## Hf4MoC3N2 in R-3m
r²SCAN+D3(BJ)-ATM+SOC results
density of states within about 0.4 eV of the Fermi level: 0.238 states/eV per atom

## fluorite-type NiSi2, Pt replacing Si (Pt_Si), sublattice concentration 1/32
DFT (r2SCAN) results
remark: doubtful
density of states within about 0.4 eV of the Fermi level: 0.244 states/eV per atom

## hexagonal Hf3Ti2Sb3 (hafnium titanium antimonide) in P63/mcm, neutral antisite Sb on the Ti sublattice (Sb_Ti), supercell of 32 atoms
r²SCAN+SOC results
density of states within about 0.4 eV of the Fermi level: 0.711 states/eV per atom

## tetragonal La2Rh3ZnSi4 (lanthanum rhodium zinc silicide) in P-4m2, Co replacing Rh (Co_Rh) (5-fold site), sublattice concentration 1/12
optB88-vdW results
density of states within about 0.4 eV of the Fermi level: 0.615 states/eV per atom

## tetragonal MgPtAl5 intermetallic in P4/mmm, Zn replacing Al (Zn_Al) (11-fold site), sublattice concentration 1/20
hybrid DFT (HSE06) results
density of states within about 0.4 eV of the Fermi level: 0.287 states/eV per atom

## tetragonal HfSb2 (hafnium antimonide) in I4/mcm, Ti replacing Hf (Ti_Hf), sublattice concentration 1/8
HSE12s results
density of states within about 0.4 eV of the Fermi level: 0.245 states/eV per atom

## TiNb14Al in P4/mmm
DFT (r2SCAN) results
density of states within about 0.4 eV of the Fermi level: 1.180 states/eV per atom

## Ti4IrAu in P4/mmm
r²SCAN-L results
density of states within about 0.4 eV of the Fermi level: 0.579 states/eV per atom

## NbWSi2C4 in P3m1
vdW-DF-C09 results
density of states within about 0.4 eV of the Fermi level: 0.370 states/eV per atom

## La2Cu2O5 in Pbam, Fe substituting for Cu, 1 in 8
hybrid DFT (HSE06) results
density of states within about 0.4 eV of the Fermi level: 0.010 states/eV per atom
net spin moment of the cell: 3 μB
largest spin moment on one atom: 3.861 μB

## TiCo2Se3 in P21/m
rVV10 results
density of states within about 0.4 eV of the Fermi level: 0.880 states/eV per atom
spin polarisation near the Fermi level: -13.21 %
largest spin moment on one atom: 1.232 μB

## Heusler FeCo2Ge in Fm-3m, Pt substituting for Co, 1 in 16
DFT (PBEsol) results
density of states within about 0.4 eV of the Fermi level: 1.129 states/eV per atom
net spin moment of the cell: 42.39 μB
largest spin moment on one atom: 2.793 μB

## HfTiVSe6 (hafnium titanium vanadium selenide), neutral vacant Se site (Va_Se) (next to 2 Ti and 1 V) in a sheet, supercell of 27 atoms
DFT (r2SCAN) results
remark: doubtful: the average over energy may be far from the value at the Fermi level itself, and can even change the other way
density of states within about 0.4 eV of the Fermi level: 0.243 states/eV per atom

## AgInGa2 in P4/mmm
r²SCAN+SOC results
density of states within about 0.4 eV of the Fermi level: 0.350 states/eV per atom

## trigonal BaLaAu2Zn2 intermetallic in P-3m1, Ga replacing Zn (Ga_Zn), sublattice concentration 1/8
optPBE-vdW results
density of states within about 0.4 eV of the Fermi level: 0.741 states/eV per atom

## 1T-NbTe2 in P-3m1, Sn replacing Te (Sn_Te), 12.5% Sn-doped
HSE06+D3(BJ) results
density of states within about 0.4 eV of the Fermi level: 0.510 states/eV per atom

## tetragonal WNbSi2P2 in P4mm
hybrid DFT (HSE06) results
density of states within about 0.4 eV of the Fermi level: 0.226 states/eV per atom

## ZrTa2Nb3 in P4/mmm, neutral Zr vacancy, 24-atom cell
r²SCAN+SOC results
density of states within about 0.4 eV of the Fermi level: 1.358 states/eV per atom

## Ba3SrMg8 in P3m1, neutral Mg vacancy (site 1 of 4), 36-atom cell
DFT (PBEsol) results
density of states within about 0.4 eV of the Fermi level: 0.842 states/eV per atom

## rhombohedral Mg2RhAl3 intermetallic in R-3m, Ru replacing Rh (Ru_Rh), sublattice concentration 1/4
DFT (r2SCAN) results
density of states within about 0.4 eV of the Fermi level: 0.341 states/eV per atom

## tetragonal TiAlIr2Co8 intermetallic in P-4m2
DFT (LDA) results
density of states within about 0.4 eV of the Fermi level: 1.273 states/eV per atom
spin polarisation near the Fermi level: -58.41 %
largest spin moment on one atom: 1.561 μB

## rhombohedral ZrV3C4 (zirconium vanadium carbide) in R-3m, neutral vacant vanadium site (Va_V) (site 1 of 2), supercell of 32 atoms
r²SCAN+SOC results
density of states within about 0.4 eV of the Fermi level: 0.410 states/eV per atom

## InSbTe2, nanosheet
hybrid DFT (HSE06) results
remark: doubtful
density of states within about 0.4 eV of the Fermi level: 0.259 states/eV per atom

## rhombohedral CoTeS2 in R-3m, P replacing S (P_S), 12.5% P-doped
DFT (r2SCAN) results
density of states within about 0.4 eV of the Fermi level: 0.372 states/eV per atom

## ScAl2P3 in P-6m2, neutral Al-on-Sc antisite, 24-atom cell
LAK results
density of states within about 0.4 eV of the Fermi level: 0.160 states/eV per atom

## Y2ScGa9 in P4/mmm, neutral Ga vacancy (site 3 of 4), 48-atom cell
DFT (PBEsol) results
density of states within about 0.4 eV of the Fermi level: 0.376 states/eV per atom

## Sr2TiAlO6 in Fm-3m, Y substituting for Sr, 1 in 8
hybrid DFT (HSE06) results
density of states within about 0.4 eV of the Fermi level: 0.297 states/eV per atom

## La2PdCuGe2 in P-6m2, neutral Ge vacancy (next to 3 Pd), 24-atom cell
DFT (PBEsol) results
remark: doubtful: the cell's symmetry or starting geometry may have kept it from a lower structure
density of states within about 0.4 eV of the Fermi level: 0.579 states/eV per atom

## cubic TiTaMoRu intermetallic in F-43m, neutral antisite Ru on the Ti sublattice (Ru_Ti), supercell of 32 atoms
DFT (r2SCAN) results
density of states within about 0.4 eV of the Fermi level: 0.587 states/eV per atom

## trigonal HfPdTe4 (hafnium palladium telluride) in P-3m1
r²SCAN+SOC results
remark: doubtful
density of states within about 0.4 eV of the Fermi level: 0.393 states/eV per atom

## monoclinic Si6C5Ge in Pm, neutral vacant C site (Va_C) (site 4 of 5), supercell of 24 atoms
r²SCAN-L results
density of states within about 0.4 eV of the Fermi level: 0.112 states/eV per atom

## orthorhombic TaW3Mo4 intermetallic in Pmmm, neutral vacant Ta site (Va_Ta), supercell of 32 atoms
DFT (PBEsol) results
density of states within about 0.4 eV of the Fermi level: 0.585 states/eV per atom